DFT results

formula; functional; remark; result
c-BN(001) contacted by ScSi; DFT (r2SCAN); -; interfacial energy γ 1.60 J/m²
junction between InGaAs (81.25% In) and AlAsSb (18.75% Sb) grown on InP(110); HSE06 with spin–orbit coupling; -; "Ec(AlAs₀.₈₁₂₅Sb₀.₁₈₇₅) - Ec(In₀.₈₁₂₅Ga₀.₁₈₇₅As) 0.837 eV; Ev(In₀.₈₁₂₅Ga₀.₁₈₇₅As) - Ev(AlAs₀.₈₁₂₅Sb₀.₁₈₇₅) 0.306 eV; calculated Eg(In₀.₈₁₂₅Ga₀.₁₈₇₅As) 0.460 eV; calculated Eg(AlAs₀.₈₁₂₅Sb₀.₁₈₇₅) 1.603 eV"
Al0.75Ga0.25P/AlP on AlP(001); HSE06 with spin–orbit coupling; -; "Ec(AlP) - Ec(Al₀.₇₅Ga₀.₂₅P) -0.135 eV; Ev(Al₀.₇₅Ga₀.₂₅P) - Ev(AlP) 0.154 eV; calculated Eg(Al₀.₇₅Ga₀.₂₅P) 2.231 eV; calculated Eg(AlP) 2.250 eV"
P4/nmm CaHCl(001) on top of Pnma NdGaO₃(001); r2SCAN+rVV10 with HSE06 band edges; 4f levels left out; "Ev(CaHCl) - Ev(NdGaO₃) 1.15 eV; Ec(CaHCl) - Ec(NdGaO₃) 0.40 eV"
Fm-3m CsH(110) on top of Pca2₁ Bi₂MoO₆(100); r2SCAN+rVV10 with HSE06 band edges; -; "Ev(CsH) - Ev(Bi₂MoO₆) 1.66 eV; Ec(CsH) - Ec(Bi₂MoO₆) 1.84 eV"
Im-3m Ta(110) on P63mc BeO(11-20); r2SCAN+rVV10; -; "shortest nearest-neighbor distance across the interface 2.21 angstrom; interfacial dipole energy 1.49 eV"
Pbam PbZrO₃(100)/P2₁3 RuSi(110); r2SCAN+rVV10; -; "work of separation 1.03 J/m²; shortest nearest-neighbor distance across the interface 1.73 angstrom; interfacial dipole energy -1.11 eV"
Si(110) contacted by ErSi, with Pt segregated at the interface; DFT (r2SCAN); -; interfacial energy γ 0.41 J/m²